{"compound": "5-layer stack of InSe in AbbA BccB AbbA BccB CaaC stacking", "system": "sites lettered from the bottom, anions in capitals", "method": "DFT-LDA", "remark": "not checked against measurements", "Δz between the facing atomic planes of layers 1 and 2 (bottom layer = 1) [Å]": 2.869, "Δz between the facing atomic planes of layers 2 and 3 (bottom layer = 1) [Å]": 2.872, "Δz between the facing atomic planes of layers 3 and 4 (bottom layer = 1) [Å]": 2.872, "Δz between the facing atomic planes of layers 4 and 5 (bottom layer = 1) [Å]": 2.869}
{"compound": "a-In-Ga-O (cation ratio In:Ga = 1:2)", "system": "O atom (bonded to 3 In and 1 Ga; 3.68 Å from the defect) at an O vacancy (charge 0; the missing O was bonded to 3 In and 1 Ga; nearest metals In at 1.7 Å, Ga at 2.1 Å, In at 2.3 Å, In at 2.4 Å and Ga at 3.0 Å)", "method": "r2SCAN meta-GGA", "remark": "such values missed their lab check; a learned potential made the glass", "¹⁷O NMR quadrupolar coupling parameter C_Q [MHz]": 1.45, "asymmetry parameter η of the electric field gradient tensor": 0.52}
{"compound": "wurtzite InN", "space_group": "P63mc", "system": "Hf_In, charge +1, no free-carrier scattering, 1e20 defects/cm³, averaged over directions", "method": "r2SCAN + T-matrix and Boltzmann transport", "remark": "this method missed its lab check on dopants that give free carriers", "κL (300 K, defect mass perturbation only) [W/(m K)]": 83.7}
{"compound": "hexagonal NbSi2", "space_group": "P6222", "system": "vacancy-mediated tungsten diffusion, on Nb's site, paired with a vacancy of Nb, rich limits set by the pure elements or spontaneous vacancies, ignoring other compounds", "method": "RPBE on r2SCAN geometries", "remark": "the same calculation in r2SCAN missed its lab check; diffusion in real samples may be far faster", "diffusion activation energy at the equilibrium vacancy concentration under Nb-rich conditions [eV]": 8.52, "diffusion activation energy at the equilibrium vacancy concentration under Si-rich conditions [eV]": 6.94}
{"compound": "gas-phase reaction MoCp2 + SiF(OH)(OSiH3)2 → MoH(OSiF(OSiH3)2)Cp2", "system": "second reactant: a molecular model of a silanol beside a fluoride; surface modeled: silica", "method": "PW6B95-D3(BJ)//ωB97X-D3(BJ)", "remark": "not checked against measurements", "enthalpy barrier at 298 K with respect to the free reactants on the triplet potential energy surface [kJ mol⁻¹]": 58.5}
{"compound": "the aqueous conversion of [Hg(C6H5N3)(H2O)5]²⁺ (distorted octahedral, singlet, ligand bound by 1 ring N, protonated at ring N) to [Hg(C6H5N3)(H2O)4]²⁺ (square pyramidal, singlet, ligand bound by 1 ring N, protonated at ring N)", "system": "balanced by liquid water; ligand, in any protonation state: benzotriazole", "method": "PBE0-D3(BJ)/SMD//B3LYP-D4 with no outer waters", "remark": "not checked against measurements", "standard Gibbs free energy change at 25 °C [kJ mol⁻¹]": -4.4}
{"compound": "SiH2CH3* on CoSi2(111) (Si-terminated) with 9.9 Cl per nm² pre-adsorbed", "system": "1.12 nm² cell", "method": "rev-vdW-DF2", "remark": "this method missed its lab check on clean surfaces; the surface itself rearranges; the layer rearranges into a higher form than its reference, and a lower one may exist; an adsorbed state may be short-lived; the layer has a lower arrangement that the search missed; may include a further rebuilding of the surface", "formation energy referenced to gas-phase CH4, SiH4 and H2 [eV]": 0.95, "change in adsorption energy relative to the clean surface (positive = weaker binding) [eV]": 1.59}
{"compound": "solid Fe(C10H16NO)(C5H5) (C10H16NO has SMILES CC([c-]1ccc(CO)c1)N(C)C)", "system": "molecular crystal, space group P212121, 4 formula units per primitive cell", "method": "rev-vdW-DF2", "density ρ [g/cm3]": 1.451, "minimum cell length [Å]": 6.177, "intermediate lattice parameter [Å]": 10.394, "largest unit cell dimension [Å]": 20.473}
{"compound": "amorphous Si3N4 slab bearing 4.3 NH2 and 4.3 NH per square nanometer of surface", "system": "etch step (*N)3Si(OH) + H2O(g) + H2O(g) → (*N)2Si(OH)2 + *NH + H2O(g) (H2O breaking the Si-N back bond, with a second H2O as the proton's relay), at the Si that starts bonded to O at 1.65, N at 1.74, N at 1.75 and N at 1.77 Å, whose 1.75 Å bond breaks, 1.16 nm² cell", "method": "HSE06-D3(BJ)//r2SCAN+rVV10", "remark": "not checked against measurements; one patch of a glass that a learned potential made; one site of one small amorphous model; the surface is metastable, as it has a lower form", "co-adsorption energy of the two reactant molecules (negative if bound) [eV]": -1.21, "net energy change from separated reactants to separated products at the best site located [eV]": -0.68}
{"compound": "polar orthorhombic (Pca21) HfO2 with Sc on 12.5% of the cation sites and compensating vacancies on 3.12% of the O sites", "system": "(001) film at -2% biaxial strain, one quasi-random Hf28Sc4O62 cell, uniform polarization reversal with the polar and spacer layers swapping roles", "method": "r2SCAN meta-GGA", "remark": "not checked against measurements", "ferroelectric switching energy barrier [meV per formula unit]": 67.3, "energy offset of the reversed-polarization state from the starting state, without dopant migration [meV per formula unit]": 36.3, "Psp (half the switching charge along c) [μC/cm2]": 48.0}
{"compound": "cubic TiC", "space_group": "Fm-3m", "system": "Y_Ti", "method": "optB86b-vdW on r2SCAN geometries", "remark": "not checked against measurements", "solution energy of Y relative to bulk Y and bulk Ti [eV]": 3.27}
{"compound": "homogeneous gas-phase protolytic reaction between GeCl3I and HI producing GeCl2I2 and HCl", "method": "ωB97X-D3(BJ)", "S(products) − S(reactants) at 298 K and 1 bar [J/(mol K)]": 0.5, "ZPE contribution to the enthalpy of reaction [kJ mol⁻¹]": 1.8}
{"compound": "reaction SiH3N(CH3)2* → SiH2N(CH3)2* + H* on Si-terminated PtSi(011) (axes b < a < c) precovered with 3.8 N(CH3)2 per nm²", "system": "1.58 nm² cell", "method": "rev-vdW-DF2", "remark": "this method missed its lab check on clean surfaces' barriers; it binds differently on the clean surface", "transition-state destabilization relative to the clean surface, both energies referenced to the gas (positive = less stable) [eV]": 0.94}
{"compound": "wurtzite ZnO", "space_group": "P63mc", "system": "Rh on Zn's site, charge 0, spin 3/2, about C3v symmetry, nucleus: Rh with 4 O at 2.11 to 2.14 Å, part of the defect and with the most spin", "method": "HSE06 hybrid DFT", "remark": "transition-metal guests' couplings missed their lab check; the orbital term is left out, and may be large", "¹⁰³Rh principal hyperfine coupling of smallest magnitude [MHz]": 57.4, "rhodium-103 principal hyperfine constant of middle magnitude [MHz]": 57.4, "largest-magnitude principal value of the ¹⁰³Rh hyperfine tensor [MHz]": 60.1, "A_iso core-polarization term for ¹⁰³Rh [MHz]": 14.4}
{"compound": "atomic O adsorbed on Ni-terminated δ-Ni2Si(100) (axes b < a < c) precovered with 15.3 Si per nm²", "system": "1.05 nm² cell", "method": "r2SCAN+rVV10//rev-vdW-DF2", "remark": "the same calculation in rev-vdW-DF2 missed its lab check on clean surfaces", "formation energy ΔEf with respect to gaseous H2O and H2 [eV]": -1.49, "change in adsorption energy relative to the clean surface (positive = weaker binding) [eV]": -1.14}
{"compound": "zinc adatom on ruthenium (10-10)", "method": "DFT (PBEsol)", "remark": "the same calculation in r2SCAN+rVV10 missed its lab check on barriers; the search for paths was incomplete", "adatom migration barrier for hopping in the most favorable direction [eV]": 0.287}
{"compound": "zinc-blende ZnS(110) with 1 ML of H2S (one per surface Zn), one-third dissociated into SH and H", "system": "gain peak (mostly the symmetric S-H stretch of hydrogen-bonded SH2 bonded to Zn) in the infrared difference spectrum (after less before, reacting groups only, field normal to the surface, 20 cm-1 line width) of the step S-H* + MoO2Cl2 → S-MoO2Cl* + HCl, 1.2 nm² cell", "method": "r2SCAN+rVV10", "remark": "not checked against measurements; the product may have lower forms", "increase in IIR per cell, reported as one line of the same peak amplitude [km/mol]": 1.3}
{"compound": "amorphous 2:3:1 indium-gallium-zinc oxide", "system": "Ga atom (neighbours O at 1.88, 1.91, 1.98 and 2.06 Å; H at 1.70 Å; nearest metal Ga at 3.25 Å; 1.7 Å from the defect) at interstitial H (charge -1; as H on metal; nearest metals Ga at 1.7 Å, In at 2.2 Å, Ga at 2.8 Å, Zn at 2.9 Å and In at 3.0 Å)", "method": "r2SCAN meta-GGA", "remark": "such values missed their lab check; a learned potential made the glass; usually not the lowest form at this charge; includes a lasting rearrangement of the glass", "⁷¹Ga quadrupole coupling C_Q (eQV_zz/h) [MHz]": -17.3, "asymmetry parameter η of the electric field gradient tensor": 0.40}
{"compound": "cubic MgO", "space_group": "Fm-3m", "system": "N_O-N_O complex, charge +3, spin 1/2, about C2v symmetry, nucleus: O with 6 Mg at 2.07 to 2.15 Å, 2.87 Å from the atom with the most spin, mean of 4 alike", "method": "HSE06 hybrid DFT", "principal component of A(¹⁷O) with the smallest absolute value [MHz]": -1.63, "oxygen-17 hyperfine interaction tensor eigenvalue with the middle absolute value [MHz]": -1.66, "largest-magnitude principal value of the ¹⁷O hyperfine tensor [MHz]": -5.72, "core-polarization contribution to the ¹⁷O isotropic hyperfine coupling constant [MHz]": 0.87}
{"compound": "InAs (F-43m) with Hg on 3.12% of the In sites (5.6×10²⁰ cm⁻³)", "system": "periodic array of neutral dopants, at the undoped r2SCAN+rVV10 lattice, no spin-orbit coupling", "method": "LAK on r2SCAN geometries", "remark": "not checked against measurements", "energy difference between the valence band edge and the Fermi level (Ev − EF) [eV]": 0.161, "Fermi level position below the conduction band minimum [eV]": 0.662}
{"compound": "SiHF* → SiF* + H* on Si-terminated ZrSi2(021) (c < a < b)", "method": "r2SCAN+rVV10//rev-vdW-DF2", "remark": "the same calculation in rev-vdW-DF2 missed its lab check; the barrier may be too low, as DFT didn't follow the whole path", "forward activation barrier from the adsorbed reactant [eV]": 0.17}
{"compound": "second intermediate that forms as water, with the help of NH3, splits the Si–N bond of the silicon nitride model cluster Si(NH2)(OH)2-NHSiH3 in aqueous solution", "system": "3 further explicit waters, etchant at 1 mol/L, associative path; at this point: adduct", "method": "ωB97M-V/SMD//B3LYP-D4", "Si–N(leaving group) Wiberg bond index": 0.75, "central Si atomic charge (IAO) [e]": 1.80, "IAO atomic charge on the departing N atom [e]": -1.19}
{"compound": "C interstitial at the Σ5 (210)[001] symmetric tilt GB in fcc Cu", "system": "one C atom per 0.14 nm² of boundary, pulled along its normal at 0 K with the lateral lattice held, 30-site bicrystal 3.6 Å across at its narrowest with boundaries 12 Å apart, strain counted from the clean bicrystal's length, tension positive", "method": "RPBE", "σnn(ε = 13.5%) [GPa]": 10.7, "σnn(ε = 18%) [GPa]": 10.7, "σnn(ε = 21%) [GPa]": 11.9, "σnn(ε = 24%) [GPa]": 10.7}
{"compound": "wurtzite AlN", "space_group": "P63mc", "system": "Tc on Al's site, charge +2, spin 1, about C3v symmetry, nucleus: Al with 4 N at 1.87 to 1.96 Å, 3.19 Å from the atom with the most spin, mean of 3 alike", "method": "HSE06 hybrid DFT", "²⁷Al quadrupolar coupling constant [MHz]": 6.98, "ηQ": 0.17, "∫(ρ↑ − ρ↓) dV over the atom's Voronoi cell [electrons]": 0.010, "integrated s spin density inside the atomic PAW sphere [electrons]": 0.001, "atomic p spin population ρp (PAW sphere) [electrons]": 0.005, "d-projected spin magnetization within the atom's PAW sphere [electrons]": 0.002}